| Compound | System | Method | Remark | k_B T² d ln k/dT for the reaction from the adsorbed state at 250 °C [eV] | Base-10 logarithm of the unimolecular rate constant from the adsorbed state in s⁻¹ at 250 °C | log10 of the back-reaction rate constant in s⁻¹ at 250 °C | log10 of forward reaction events per site per second at 250 °C, disregarding the reverse reaction |
|---|---|---|---|---|---|---|---|
| methylated amorphous SiO2 (a model of SiOCH), with 2.8 Si-CH3 and 1.4 OH per nm² | reaction aniline → NHPh* + H* (by N-H scission, opening one of the surface's Si-O bonds), 1.45 nm² cell, gas at 10 Pa | transition-state theory on optB88-vdW//r2SCAN+rVV10 | r2SCAN+rVV10 missed its lab check on sticking probabilities; one patch of a glass that a learned potential made; the slab may have a lower form | 1.51 | -2.4 | 3.5 | -5.8 |